Calculated properties

When a (100)-oriented CaGaIr2Si surface in No. 129 (t_film = 4.1 Å) is calculated with r2SCAN meta-GGA, the mean nearest-neighbour distance is 2.462 angstrom, the slab thickness d between the centres of the outermost atoms is 2.226 angstrom and the separation of the closest pair of atoms is 2.315 angstrom.

When the (101) surface of Sc2Cu2Sn in P4/mbm (9.3 Å film) is calculated with HSE12s, the work function is 3.4 eV.

When Si substituting for O in NiO in R-3m (1 in 32) is calculated with r2SCAN meta-GGA, the total spin magnetic moment of the cell is 0.000 μ_B and the maximum site-projected spin moment is 1.600 μ_B.

When the (100) surface of marcasite-type NiSe2 in Pnnm (12.1 Å film) is calculated with MS-PBEl, the electronic density of states near the Fermi level (within about 0.2 eV) is 0.713 states/eV per atom.

When a neutral P-on-N antisite in In4NP3 in Pmm2 (32-atom cell, from the pure elements) is calculated with r2SCAN meta-GGA, the formation enthalpy is -1.1 eV.

When a (10-10)-oriented Ge2IrLa3Sn3 surface in No. 189 (t_film = 13.2 Å) is calculated with DFT (PBEsol) (remark: doubtful: the cells may differ in a second way, such as a distortion that only some of them made, so their differences needn't come from the stated change), the work function is 2.7 eV.

When CrGa2Mn3 in No. 38 is calculated with r2SCAN meta-GGA, the mean bond length at the Cr site for 8-fold coordination is 2.447 angstrom.

When AsClNbO5Rb in No. 129 is calculated with HISS, the calculated widest gap in the density of states around EF is 5.758 eV and the calculated highest occupied to lowest unoccupied eigenvalue gap is 5.758 eV.

When a (100)-oriented ordered TiTa0.5Nb0.5N2 surface in No. 139 (t_film = 10.8 Å) is calculated with r2SCAN meta-GGA, the mean nearest-neighbour distance is 2.102 angstrom, the slab thickness d between the centres of the outermost atoms is 9.005 angstrom and the separation of the closest pair of atoms is 2.025 angstrom.

When AlCu2Ga2NiSc2Zr in No. 38 is calculated with DFT (PBEsol), the volume per atom is 16 Å3/atom.

We ran DFT (PBEsol) on the V_Si^0 defect in CdO5SiSn in No. 15 (calculated in a cell of 48 atoms) (remark: doubtful) and found that its calculated widest gap in the density of states around EF is 1.263 eV.

When AlIn2Sb3 in No. 36 is calculated with DFT (PBEsol), the volume per atom is 26 Å3/atom.

We ran r2SCAN+rVV10 on the Y_Pd defect in In3Pd2 in No. 164 (dopant: Y, 16.7%) and found that its electronic density of states near the Fermi level (within about 0.4 eV) is 0.374 states/eV per atom.

When Ga6S6SeTe2 in No. 12 is calculated with r2SCAN+D3(BJ) (remark: doubtful: it includes the strain energy of another functional's geometry), the energy relative to the composition-weighted average of Ga2S2Te and Ga2S2Se in their R-3m forms is 12.31 meV per atom.

When the Mn_Co defect (4-fold site) in AsCo6MgP3 in No. 187 (substituted fraction x = 1/18) is calculated with r2SCAN meta-GGA, the lattice constant a is 6.606 angstrom, the c lattice constant is 3.363 angstrom, the average of the 4 shortest interatomic distances from the doping site is 2.236 angstrom and the ΔV/V (per-atom volumes) is 0.282 %.

When GeNi3PdSi in No. 156 is calculated with r2SCAN meta-GGA, the lattice constant a is 3.952 angstrom and the c lattice constant is 5.325 angstrom.

We ran r2SCAN meta-GGA on Cu4La3Ru2 in No. 12 and found that its ΔHf is -0.1 eV/atom.

When a (010)-oriented TaTiW2 surface in No. 44 (t_film = 4.5 Å) is calculated with PBEsol+DMFT, the maximum long-time d-shell magnetic moment in the paramagnetic phase is 0.188 μ_B, the maximum equal-time d-shell moment is 1.606 μ_B and the m*/m_band is 1.070.

We ran r2SCAN meta-GGA on the V_In^0 defect (9-fold site) in In5Ir in No. 140 (supercell of 24 atoms, under iridium-rich conditions) (remark: doubtful) and found that its formation enthalpy is 0.0 eV.

We ran r2SCAN meta-GGA on KLaO6SnZr in No. 82 (remark: doubtful: the cell and its end members may not have kept one structure) and found that its energy relative to the composition-weighted average of KLaSn2O6 and KLaZr2O6 in their I-42m forms is -13.75 meV per atom.

When a (11-20)-oriented AlC2STi4 surface in No. 187 (t_film = 4.7 Å) is calculated with HSE06 hybrid DFT (remark: doubtful: it includes the strain energy of another functional's geometry), the surface energy per unit area is 2.5 J/m^2.

We ran PET-OMat-S (machine-learned potential) on the Sn_As defect in AsNiPt5 in No. 47 (substituted fraction x = 1/4) and found that its substitutional energy is -0.1 eV.

When a sheet of MnTa2S6 in C2/m (1 layer) is calculated with HSEsol, the magnetic moment is 0.1 μ_B/atom.

When the Vac_V^0 defect (site 2 of 2) in Sb2Se4V in No. 12 (28-site supercell, all Δμ = 0 relative to the elemental phases) is calculated with r2SCAN meta-GGA (remark: doubtful: it includes the strain energy of another functional's geometry), the formation enthalpy is 1.9 eV.